First-principles data

Within r²SCAN + SOC, electrons in Se2S in P1 is found to have a Seebeck coefficient S at T = 900 K and doping concentration 1e+18 cm⁻³ of -622 μV/K, a Seebeck coefficient S at T = 900 K and doping concentration 1e+19 cm⁻³ of -425 μV/K, a Seebeck coefficient S at T = 900 K and doping concentration 1e+20 cm⁻³ of -233 μV/K and a Seebeck coefficient S at T = 900 K and doping concentration 1e+21 cm⁻³ of -88 μV/K.

Within r²SCAN, FeTa3S6 in P6_322 is found to have a single-axis rms displacement u_rms (Fe, 0 K) of 0.046 Å, a single-axis rms displacement u_rms (Ta, 0 K) of 0.028 Å and a single-axis rms displacement u_rms (S, 0 K) of 0.044 Å.

hexagonal Al4SiC4 was studied in r²SCAN, where its mean static relative permittivity εs equals 14.4, its mean polar phonon frequency equals 90 meV and its ⟨ħω_ph⟩ equals 62 meV.

Au2O(SeO3)2 in Pba2 was studied in HSE06, where its high-frequency relative permittivity equals 4.61, its refractive index (RI) equals 2.15, its n_max − n_min equals 0.476, its R (below Eg) equals 0.133 and its electronic polarisability equals 20.5 Å³ per formula unit.

Ba2(CO3)F2 in Pbcn was studied in r²SCAN, where its cv at 298 K equals 0.409 J/g·K.

HfSnO4 in I4_1md was studied in r²SCAN, where its largest ωLO among the polar modes equals 733 1/cm.

Within r²SCAN+rVV10 and r²SCAN, Ge5F12 in P2_1/c is found to have a Froehlich coupling parameter of the electron polaron of 8.67, a Frohlich coupling strength for holes of 13.0 and an effective LO phonon energy ħω_LO of 40 meV.

Within r²SCAN+rVV10, BaGa2Se4 in I422 (calculated at 300 K) is found to have a κL,a of 1.5 W/(m·K), a phonon thermal conductivity along b of 1.5 W/(m·K) and a lattice thermal conductivity κl in the c direction of 5.3 W/(m·K).

Holes in CdCrO4 in Cmcm was studied in HSE06 + SOC, where its Seebeck coefficient S at T = 900 K and doping concentration 1e+18 cm⁻³ equals 745 μV/K, its Seebeck coefficient S at T = 900 K and doping concentration 1e+19 cm⁻³ equals 547 μV/K, its Seebeck coefficient S at T = 900 K and doping concentration 1e+20 cm⁻³ equals 353 μV/K and its Seebeck coefficient S at T = 900 K and doping concentration 1e+21 cm⁻³ equals 187 μV/K.

Within r²SCAN, UCuAs2 in P4/nmm is found to have a volume of 19.0 Å³ per atom.

Within r²SCAN, barium lithium orthosilicate (Li2BaSiO4) in P6_3cm (calculated at 300 K) is found to have a lattice contribution to the thermal conductivity of 1.2 W/(m·K), an isotope-pure lattice thermal conductivity (LTC) of 1.2 W/(m·K), a lattice contribution to the thermal conductivity with 100 nm grains of 1.1 W/(m·K), a phononic thermal diffusivity of 0.51 mm²/s, a constant-volume heat capacity of 2.34 MJ/(m³ K) and a heat-capacity-weighted phonon–phonon linewidth in per cent of frequency of 4.1.

Mn2SiSe4 in Pnma (at 300 K) was studied in r²SCAN, where its median heat-carrier MFP equals 23 nm, its median group speed of heat-conducting phonon modes equals 2.1 km s⁻¹ and its κ-weighted median phonon relaxation time equals 9.3 ps.

Within r²SCAN + SOC, p-type carriers in half-Heusler TaFeSb (remark: The undoped crystal's own electrons and holes change the coefficient by 10 μV/K or more up to 10¹⁸ per cm³ at 900 K, and the second set's often at heavier doping and lower temperature too. Those values hang on the gap, and on giving electrons and holes the same relaxation time. HSE06 gives these bands a gap of 1.57 eV) is found to have a Seebeck coefficient S at T = 900 K and doping concentration 1e+18 cm⁻³ of 461 μV/K, a Seebeck coefficient S at T = 900 K and doping concentration 1e+19 cm⁻³ of 612 μV/K, a Seebeck coefficient S at T = 900 K and doping concentration 1e+20 cm⁻³ of 421 μV/K and a Seebeck coefficient S at T = 900 K and doping concentration 1e+21 cm⁻³ of 232 μV/K.

Electron transport in ordered Ga0.5Al0.5P in P-4m2 was studied in HSE06 + SOC, where its maximum PF/τ at 300 K equals 11 ×10¹⁰ W/(m K² s), its maximum PF/τ at 600 K equals 38 ×10¹⁰ W/(m K² s) and its maximum PF/τ at 900 K equals 80 ×10¹⁰ W/(m K² s).

Within r²SCAN, CaY2O4 in Fd-3m is found to have a convex hull distance ΔE_hull of 57 meV per atom, a crystal binding energy relative to isolated atoms of 6.73 eV/atom and a density ρ of 4.23 g/cc.

Electrons in stannite Cu2ZnGeSe4 in I-42m was studied in HSE06 + SOC, where its Seebeck coefficient S at T = 600 K and doping concentration 1e+18 cm⁻³ equals -336 μV/K, its Seebeck coefficient S at T = 600 K and doping concentration 1e+19 cm⁻³ equals -181 μV/K and its Seebeck coefficient S at T = 600 K and doping concentration 1e+20 cm⁻³ equals -108 μV/K.

Mg2MnTaO6 in P1 (calculated at 600 K) was studied in r²SCAN+U, where its cubic anharmonic force as a percentage of the harmonic force at classical thermal displacements equals 21, its Γ_4ph as a percentage of Γ_total for heat-carrying phonons equals 10 and its percentage contribution of tunneling to thermal conductivity equals 19.

Within r²SCAN, ordered Hf0.25Zr0.75O2 in I-42m is found to have a phonon cutoff frequency of 740 1/cm, a highest LO phonon frequency at Γ of 740 1/cm, a mean phonon frequency of 365 1/cm, a Debye temperature θD from the average phonon frequency of 700 K, a widest phononic band gap of 0 1/cm and a zero-point vibrational energy (ZPVE) of 67.8 meV per atom.

P-type carriers in Ba2Al2O5 in Imma was studied in r²SCAN + SOC, where its Seebeck coefficient S at T = 300 K and doping concentration 1e+18 cm⁻³ equals 660 μV/K, its Seebeck coefficient S at T = 300 K and doping concentration 1e+19 cm⁻³ equals 462 μV/K, its Seebeck coefficient S at T = 300 K and doping concentration 1e+20 cm⁻³ equals 268 μV/K and its Seebeck coefficient S at T = 300 K and doping concentration 1e+21 cm⁻³ equals 126 μV/K.

Within r²SCAN, Li5NBr2 in Immm is found to have a largest ωLO among the polar modes of 687 1/cm.

Electron transport in BaLu2O4 in Fd-3m was studied in r²SCAN + SOC, where its Seebeck coefficient S at T = 900 K and doping concentration 1e+18 cm⁻³ equals -525 μV/K, its Seebeck coefficient S at T = 900 K and doping concentration 1e+19 cm⁻³ equals -328 μV/K and its Seebeck coefficient S at T = 900 K and doping concentration 1e+20 cm⁻³ equals -149 μV/K.

Within HSE06 + SOC, p-type carriers in ZnSb2F8 in C2/m is found to have a Seebeck coefficient S at T = 600 K and doping concentration 1e+18 cm⁻³ of 780 μV/K, a Seebeck coefficient S at T = 600 K and doping concentration 1e+19 cm⁻³ of 581 μV/K, a Seebeck coefficient S at T = 600 K and doping concentration 1e+20 cm⁻³ of 383 μV/K and a Seebeck coefficient S at T = 600 K and doping concentration 1e+21 cm⁻³ of 186 μV/K.

Within r²SCAN, stenonite (Sr2Al(CO3)F5) (remark: without LO-TO splitting) is found to have a highest-frequency Γ mode without LO–TO splitting of 1541 1/cm.

Within r²SCAN+U and HSE06, YCr3(BO3)4 in R32 (remark: signs depend on the cell's orientation) is found to have a piezoelectric stress constant (e11) of 0.64 C/m² and a piezoelectric stress constant (e14) of -0.34 C/m².

CdBeSe2 in Pmc2_1 was studied in r²SCAN (remark: signs depend on the cell's orientation), where its d33 (SHG) equals 20.3 pm/V, its d32 (SHG) equals -10.9 pm/V and its d31 (SHG) equals -3.30 pm/V.

AuAl5Te8 in P-42m was studied in r²SCAN+rVV10 and r²SCAN, where its largest longitudinal piezoelectric stress constant equals 0.11 C/m², its max. longitudinal piezo coefficient d equals 2.1 pC/N, its largest piezoelectric shear constant d equals 4.3 pC/N, its magnitude of the piezoelectric charge constant under hydrostatic pressure equals 0.0 pC/N, its maximum longitudinal piezoelectric voltage coefficient equals 22.3 mV m/N and its (k_t²)_max equals 0.2 %.

Within r²SCAN, Ag2CuAsS4 in I-4 (calculated at 300 K) is found to have a cubic anharmonic force as a percentage of the harmonic force at classical thermal displacements of 24, a Γ_4ph as a percentage of Γ_total for heat-carrying phonons of 39 and a percentage contribution of tunneling to thermal conductivity of 35.

Within r²SCAN and r²SCAN+rVV10, alpha-beryllium dichloride is found to have a high-frequency relative permittivity of 2.61, a vibrational part of the static dielectric constant of 1.01, a refractive index (RI) of 1.61, a n_max − n_min of 0.088, a R (below Eg) of 0.055 and an electronic polarisability of 5.41 Å³ per formula unit. As measured, BeCl2 (phase not stated) has a refractive index of 1.719 (293 K).

Within r²SCAN + SOC, electron transport in Ca(PF6)F in P-1 is found to have a Seebeck coefficient S at T = 600 K and doping concentration 1e+18 cm⁻³ of -531 μV/K, a Seebeck coefficient S at T = 600 K and doping concentration 1e+19 cm⁻³ of -334 μV/K, a Seebeck coefficient S at T = 600 K and doping concentration 1e+20 cm⁻³ of -152 μV/K and a Seebeck coefficient S at T = 600 K and doping concentration 1e+21 cm⁻³ of -42 μV/K.

Within r²SCAN + SOC, Sb2OSe2 in C2/m (remark: The undoped crystal's own electrons and holes change the coefficient by 10 μV/K or more up to 10¹⁹ per cm³ at 900 K, and the second set's often at heavier doping and lower temperature too. Those values, of which some even have their sign reversed, hang on the gap, and on giving electrons and holes the same relaxation time. r2SCAN usually makes a gap too narrow. HSE06 gives these bands a gap of 1.35 eV) is found to have a thermopower S (undoped, T = 600 K) of -631 μV/K and a thermopower S (undoped, T = 900 K) of -479 μV/K.

Within r²SCAN, ErSi in Cmcm is found to have a temperature coefficient of resistance (TCR) at 300 K of 0.38 % per K, an electrical resistivity at 77 K of 3.0 uOhm cm, a 8 nm wire resistivity at 300 K along the best of three axes of 16 uOhm cm, a current-weighted electron mean free path at 300 K of 8.5 nm, a transport relaxation time τtr (Drude model, 300 K) of 14 fs and an electronic heat conductivity λe at 300 K by the Wiedemann–Franz–Lorenz law of 33 W/(m·K).

BiGaO3 in Cm was studied in r²SCAN, where its max. EO coefficient rij equals 24.9 pm/V, its maximum n³r equals 292 pm/V and its max. EO figure of merit n³r/εr (εr parallel to the field) equals 9.58 pm/V.